## IrCl(CO)3 + Si2H6 → IrH(CO)3 + SiH3SiH2Cl (gas-phase ligand exchange)
transition-state theory with Eckart tunneling on PW6B95-D3(BJ)//ωB97X-D3(BJ) results
remark: not checked against measurements
log10 of the high-pressure-limit rate constant (cm³ molecule⁻¹ s⁻¹) at 100 °C: -20.8
log10 of the high-pressure-limit rate constant (cm³ molecule⁻¹ s⁻¹) at 200 °C: -19.6
log10 of the high-pressure-limit rate constant (cm³ molecule⁻¹ s⁻¹) at 300 °C: -18.8
log10 of the high-pressure-limit rate constant (cm³ molecule⁻¹ s⁻¹) at 400 °C: -18.2

## the gas-phase oxidative addition MoHCp(CO)2 + CH3OH → MoH2(CH3O)Cp(CO)2
transition-state theory with Eckart tunneling on PW6B95-D3(BJ)//ωB97X-D3(BJ) results
remark: the same calculation in ωB97M-V missed its lab check on rates; may be far slower at low pressure
log10 of the high-pressure-limit rate constant (cm³ molecule⁻¹ s⁻¹) at 100 °C: -17.5
log10 of the high-pressure-limit rate constant (cm³ molecule⁻¹ s⁻¹) at 200 °C: -16.9
log10 of the high-pressure-limit rate constant (cm³ molecule⁻¹ s⁻¹) at 300 °C: -16.5
log10 of the high-pressure-limit rate constant (cm³ molecule⁻¹ s⁻¹) at 400 °C: -16.2

## the gas-phase protolysis SiHCl3 + CH3SH → SiCl3SCH3 + H2
transition-state theory with Eckart tunneling on PW6B95-D3(BJ)//ωB97X-D3(BJ) results
remark: the same calculation in ωB97M-V missed its lab check on rates
log10 of the high-pressure-limit rate constant (cm³ molecule⁻¹ s⁻¹) at 100 °C: -38.1
log10 of the high-pressure-limit rate constant (cm³ molecule⁻¹ s⁻¹) at 200 °C: -33.2
log10 of the high-pressure-limit rate constant (cm³ molecule⁻¹ s⁻¹) at 300 °C: -30.0
log10 of the high-pressure-limit rate constant (cm³ molecule⁻¹ s⁻¹) at 400 °C: -27.6

## the gas-phase protolysis Si(CH3)3(N(CH3)2) + CH3CH2OH → Si(CH3)3(OCH2CH3) + HN(CH3)2
transition-state theory with Eckart tunneling on r²SCAN-D4//ωB97X-D3(BJ) results
remark: the same calculation in ωB97M-V missed its lab check on rates
log10 of the high-pressure-limit rate constant (cm³ molecule⁻¹ s⁻¹) at 100 °C: -25.5
log10 of the high-pressure-limit rate constant (cm³ molecule⁻¹ s⁻¹) at 200 °C: -23.4
log10 of the high-pressure-limit rate constant (cm³ molecule⁻¹ s⁻¹) at 300 °C: -22.1
log10 of the high-pressure-limit rate constant (cm³ molecule⁻¹ s⁻¹) at 400 °C: -21.1

## the gas-phase ligand exchange IrCl(CO)3 + SiH2Cl2 → IrH(CO)3 + SiHCl3
transition-state theory with Eckart tunneling on PW6B95-D3(BJ)//ωB97X-D3(BJ) results
remark: not checked against measurements
log10 of the high-pressure-limit rate constant (cm³ molecule⁻¹ s⁻¹) at 100 °C: -20.6
log10 of the high-pressure-limit rate constant (cm³ molecule⁻¹ s⁻¹) at 200 °C: -19.5
log10 of the high-pressure-limit rate constant (cm³ molecule⁻¹ s⁻¹) at 300 °C: -18.8
log10 of the high-pressure-limit rate constant (cm³ molecule⁻¹ s⁻¹) at 400 °C: -18.3

## gas-phase reaction SiHCl2I + HI → SiHClI2 + HCl
transition-state theory with Eckart tunneling on PBE0-D3(BJ)//ωB97X-D3(BJ) results
remark: the same calculation in ωB97M-V missed its lab check on rates
log10 of the high-pressure-limit rate constant (cm³ molecule⁻¹ s⁻¹) at 100 °C: -33.8
log10 of the high-pressure-limit rate constant (cm³ molecule⁻¹ s⁻¹) at 200 °C: -29.5
log10 of the high-pressure-limit rate constant (cm³ molecule⁻¹ s⁻¹) at 300 °C: -26.6
log10 of the high-pressure-limit rate constant (cm³ molecule⁻¹ s⁻¹) at 400 °C: -24.6

## the gas-phase protolysis Si(CH3)4 + PH3 → CH3Si(CH3)2PH2 + CH4
transition-state theory with Eckart tunneling on PBE0-D3(BJ)//ωB97X-D3(BJ) results
remark: the same calculation in ωB97M-V missed its lab check on rates
log10 of the high-pressure-limit rate constant (cm³ molecule⁻¹ s⁻¹) at 100 °C: -50.1
log10 of the high-pressure-limit rate constant (cm³ molecule⁻¹ s⁻¹) at 200 °C: -42.3
log10 of the high-pressure-limit rate constant (cm³ molecule⁻¹ s⁻¹) at 300 °C: -37.2
log10 of the high-pressure-limit rate constant (cm³ molecule⁻¹ s⁻¹) at 400 °C: -33.5

## gas-phase reaction B(CH3)3 + CH3SH → B(CH3)2(SCH3) + CH4
transition-state theory with Eckart tunneling on PBE0-D3(BJ)//ωB97X-D3(BJ) results
remark: the same calculation in ωB97M-V missed its lab check on rates
log10 of the high-pressure-limit rate constant (cm³ molecule⁻¹ s⁻¹) at 100 °C: -24.5
log10 of the high-pressure-limit rate constant (cm³ molecule⁻¹ s⁻¹) at 200 °C: -22.5
log10 of the high-pressure-limit rate constant (cm³ molecule⁻¹ s⁻¹) at 300 °C: -21.0
log10 of the high-pressure-limit rate constant (cm³ molecule⁻¹ s⁻¹) at 400 °C: -20.0

## gas-phase reaction Si(CH3)4 + HI → SiI(CH3)3 + CH4
transition-state theory with Eckart tunneling on ωB97M-V//ωB97X-D3(BJ) results
remark: this method missed its lab check on rates
log10 of the high-pressure-limit rate constant (cm³ molecule⁻¹ s⁻¹) at 100 °C: -31.8
log10 of the high-pressure-limit rate constant (cm³ molecule⁻¹ s⁻¹) at 200 °C: -27.8
log10 of the high-pressure-limit rate constant (cm³ molecule⁻¹ s⁻¹) at 300 °C: -25.1
log10 of the high-pressure-limit rate constant (cm³ molecule⁻¹ s⁻¹) at 400 °C: -23.2

## gas-phase reaction Ta(CH3)2Cl3 + HCl → Ta(CH3)Cl4 + CH4
transition-state theory with Eckart tunneling on PW6B95-D3(BJ)//ωB97X-D3(BJ) results
remark: the same calculation in ωB97M-V missed its lab check on rates
log10 of the high-pressure-limit rate constant (cm³ molecule⁻¹ s⁻¹) at 100 °C: -18.1
log10 of the high-pressure-limit rate constant (cm³ molecule⁻¹ s⁻¹) at 200 °C: -17.1
log10 of the high-pressure-limit rate constant (cm³ molecule⁻¹ s⁻¹) at 300 °C: -16.4
log10 of the high-pressure-limit rate constant (cm³ molecule⁻¹ s⁻¹) at 400 °C: -15.9

## homogeneous gas reaction SiH2Cl2 + CF3 → SiHCl2 + CHF3 (abstraction route)
transition-state theory with Eckart tunneling on PBE0-D3(BJ)//ωB97X-D3(BJ) results
log10 of the high-pressure-limit rate constant (cm³ molecule⁻¹ s⁻¹) at 200 °C: -14.3

## gas-phase abstraction Ni(tmeda)Cl2 + F → Ni(CH3N(CH3)CH2CHN(CH3)CH3)Cl2 + HF, tmeda: tetramethylethylenediamine
transition-state theory with Eckart tunneling on r²SCAN-D4//ωB97X-D3(BJ) results
remark: not checked against measurements; in ωB97M-V at 300 °C it's limited by collisions, so only an upper bound; spin-contaminated; part of the path wasn't followed, so the barrier may be higher; overstated, as the saddle lies below the reactants
log10 of the high-pressure-limit rate constant (cm³ molecule⁻¹ s⁻¹) at 100 °C: -9.3
log10 of the high-pressure-limit rate constant (cm³ molecule⁻¹ s⁻¹) at 200 °C: -9.2
log10 of the high-pressure-limit rate constant (cm³ molecule⁻¹ s⁻¹) at 300 °C: -9.2
log10 of the high-pressure-limit rate constant (cm³ molecule⁻¹ s⁻¹) at 400 °C: -9.2

## gas-phase reaction Hf(NH2)I3 + NH3 → Hf(NH2)2I2 + HI
transition-state theory with Eckart tunneling on CCSD(T)//ωB97X-D3(BJ) results
remark: the same calculation in ωB97M-V missed its lab check on rates; its basis overbinds saddles with such heavy atoms, so the barrier is probably too low
log10 of the high-pressure-limit rate constant (cm³ molecule⁻¹ s⁻¹) at 100 °C: -23.8
log10 of the high-pressure-limit rate constant (cm³ molecule⁻¹ s⁻¹) at 200 °C: -21.7
log10 of the high-pressure-limit rate constant (cm³ molecule⁻¹ s⁻¹) at 300 °C: -20.4
log10 of the high-pressure-limit rate constant (cm³ molecule⁻¹ s⁻¹) at 400 °C: -19.4

## gas-phase abstraction Si(CH3)3(N(CH3)2) + Cl → Si(CH2)(CH3)2(N(CH3)2) + HCl
transition-state theory with Eckart tunneling on PW6B95-D3(BJ)//ωB97X-D3(BJ) results
remark: overstated, as the saddle lies below the reactants
log10 of the high-pressure-limit rate constant (cm³ molecule⁻¹ s⁻¹) at 100 °C: -9.4
log10 of the high-pressure-limit rate constant (cm³ molecule⁻¹ s⁻¹) at 200 °C: -9.5
log10 of the high-pressure-limit rate constant (cm³ molecule⁻¹ s⁻¹) at 300 °C: -9.7
log10 of the high-pressure-limit rate constant (cm³ molecule⁻¹ s⁻¹) at 400 °C: -9.9

## gas-phase reaction of NbF5 with CH3C(O)OH to form Nb(CH3C(O)O)F4 by proton transfer and HF elimination
transition-state theory with Eckart tunneling on r²SCAN-D4//ωB97X-D3(BJ) results
remark: the same calculation in ωB97M-V missed its lab check on rates; overstated, as the saddle lies below the reactants
log10 of the high-pressure-limit rate constant (cm³ molecule⁻¹ s⁻¹) at 100 °C: -13.6
log10 of the high-pressure-limit rate constant (cm³ molecule⁻¹ s⁻¹) at 200 °C: -13.8
log10 of the high-pressure-limit rate constant (cm³ molecule⁻¹ s⁻¹) at 300 °C: -14.0
log10 of the high-pressure-limit rate constant (cm³ molecule⁻¹ s⁻¹) at 400 °C: -14.0

## the gas-phase addition Mo((CH3)3CN)2(N(CH3)2)2 + SiH4 → MoH(SiH3NC(CH3)3)((CH3)3CN)(N(CH3)2)2
transition-state theory with Eckart tunneling on PBE0-D3(BJ)//ωB97X-D3(BJ) results
remark: not checked against measurements; part of the path wasn't followed, so the barrier may be higher; may be far slower at low pressure
log10 of the high-pressure-limit rate constant (cm³ molecule⁻¹ s⁻¹) at 100 °C: -25.3
log10 of the high-pressure-limit rate constant (cm³ molecule⁻¹ s⁻¹) at 200 °C: -23.2
log10 of the high-pressure-limit rate constant (cm³ molecule⁻¹ s⁻¹) at 300 °C: -21.7
log10 of the high-pressure-limit rate constant (cm³ molecule⁻¹ s⁻¹) at 400 °C: -20.7

## MoH2Cl2 + BH3 → MoH3Cl + BH2Cl (gas-phase ligand exchange)
transition-state theory with Eckart tunneling on PBE0-D3(BJ)//ωB97X-D3(BJ) results
remark: not checked against measurements; in ωB97M-V at 300 °C it's limited by the products' separation, so only an upper bound; overstated, as the saddle lies below the reactants; the pair may be trapped as a complex
log10 of the high-pressure-limit rate constant (cm³ molecule⁻¹ s⁻¹) at 100 °C: -16.0
log10 of the high-pressure-limit rate constant (cm³ molecule⁻¹ s⁻¹) at 200 °C: -14.5
log10 of the high-pressure-limit rate constant (cm³ molecule⁻¹ s⁻¹) at 300 °C: -13.5
log10 of the high-pressure-limit rate constant (cm³ molecule⁻¹ s⁻¹) at 400 °C: -12.8

## gas-phase ligand exchange Rh(EtCp)(CO)2 + Al(CH3)3 → Rh(CH3)(CO)2 + Al(EtCp)(CH3)2
transition-state theory with Eckart tunneling on ωB97M-V//ωB97X-D3(BJ) results
remark: not checked against measurements; one step's saddle wasn't found in DFT
log10 of the high-pressure-limit rate constant (cm³ molecule⁻¹ s⁻¹) at 100 °C: -29.8
log10 of the high-pressure-limit rate constant (cm³ molecule⁻¹ s⁻¹) at 200 °C: -25.9
log10 of the high-pressure-limit rate constant (cm³ molecule⁻¹ s⁻¹) at 300 °C: -24.0
log10 of the high-pressure-limit rate constant (cm³ molecule⁻¹ s⁻¹) at 400 °C: -22.7

## gas-phase reaction NbF2I3 + HI → NbFI4 + HF
transition-state theory with Eckart tunneling on CCSD(T)//ωB97X-D3(BJ) results
remark: the same calculation in ωB97M-V missed its lab check on rates; its basis overbinds saddles with such heavy atoms, so the barrier is probably too low
log10 of the high-pressure-limit rate constant (cm³ molecule⁻¹ s⁻¹) at 100 °C: -20.4
log10 of the high-pressure-limit rate constant (cm³ molecule⁻¹ s⁻¹) at 200 °C: -19.0
log10 of the high-pressure-limit rate constant (cm³ molecule⁻¹ s⁻¹) at 300 °C: -18.0
log10 of the high-pressure-limit rate constant (cm³ molecule⁻¹ s⁻¹) at 400 °C: -17.3

## TaH2I3 + SiH4 → TaH3I2 + SiH3I (gas-phase ligand exchange)
transition-state theory with Eckart tunneling on PBE0-D3(BJ)//ωB97X-D3(BJ) results
remark: not checked against measurements
log10 of the high-pressure-limit rate constant (cm³ molecule⁻¹ s⁻¹) at 100 °C: -23.5
log10 of the high-pressure-limit rate constant (cm³ molecule⁻¹ s⁻¹) at 200 °C: -21.4
log10 of the high-pressure-limit rate constant (cm³ molecule⁻¹ s⁻¹) at 300 °C: -20.0
log10 of the high-pressure-limit rate constant (cm³ molecule⁻¹ s⁻¹) at 400 °C: -19.0

## gas-phase reaction GeH4 + CH3C(O)OH → GeH3OC(CH3)(O) + H2
transition-state theory with Eckart tunneling on ωB97M-V//ωB97X-D3(BJ) results
remark: this method missed its lab check on rates
log10 of the high-pressure-limit rate constant (cm³ molecule⁻¹ s⁻¹) at 100 °C: -34.2
log10 of the high-pressure-limit rate constant (cm³ molecule⁻¹ s⁻¹) at 200 °C: -29.7
log10 of the high-pressure-limit rate constant (cm³ molecule⁻¹ s⁻¹) at 300 °C: -26.8
log10 of the high-pressure-limit rate constant (cm³ molecule⁻¹ s⁻¹) at 400 °C: -24.7

## gas-phase abstraction Cu(hfac)(vtms) + CH3 → Cu(Si(CH2)(CH3)2(CHCH2))(hfac) + CH4, hfac: hexafluoroacetylacetonate, vtms: vinyltrimethylsilane, SiC5H12
transition-state theory with Eckart tunneling on PBE0-D3(BJ)//ωB97X-D3(BJ) results
remark: not checked against measurements
log10 of the high-pressure-limit rate constant (cm³ molecule⁻¹ s⁻¹) at 100 °C: -17.4
log10 of the high-pressure-limit rate constant (cm³ molecule⁻¹ s⁻¹) at 200 °C: -16.8
log10 of the high-pressure-limit rate constant (cm³ molecule⁻¹ s⁻¹) at 300 °C: -16.3
log10 of the high-pressure-limit rate constant (cm³ molecule⁻¹ s⁻¹) at 400 °C: -15.9

## gas-phase reaction NbH2F3 + H2 → NbH3F2 + HF
transition-state theory with Eckart tunneling on r²SCAN-D4//ωB97X-D3(BJ) results
remark: the same calculation in ωB97M-V missed its lab check on rates
log10 of the high-pressure-limit rate constant (cm³ molecule⁻¹ s⁻¹) at 100 °C: -29.0
log10 of the high-pressure-limit rate constant (cm³ molecule⁻¹ s⁻¹) at 200 °C: -25.3
log10 of the high-pressure-limit rate constant (cm³ molecule⁻¹ s⁻¹) at 300 °C: -23.0
log10 of the high-pressure-limit rate constant (cm³ molecule⁻¹ s⁻¹) at 400 °C: -21.3

## gas-phase oxidative addition IrCp + NH3 → IrH(NH2)Cp
transition-state theory with Eckart tunneling on PBE0-D3(BJ)//ωB97X-D3(BJ) results
remark: the same calculation in ωB97M-V missed its lab check on rates; in ωB97M-V at 300 °C it's limited by collisions, so only an upper bound; needs a change of spin, so may be far slower; overstated, as the saddle lies below the reactants; may be far slower at low pressure; strong spin-orbit coupling is left out
log10 of the triplet-channel high-pressure limiting rate coefficient in cm³ molecule⁻¹ s⁻¹ at 100 °C: -9.3
log10 of the triplet-channel high-pressure limiting rate coefficient in cm³ molecule⁻¹ s⁻¹ at 200 °C: -9.2
log10 of the triplet-channel high-pressure limiting rate coefficient in cm³ molecule⁻¹ s⁻¹ at 300 °C: -9.2
log10 of the triplet-channel high-pressure limiting rate coefficient in cm³ molecule⁻¹ s⁻¹ at 400 °C: -9.1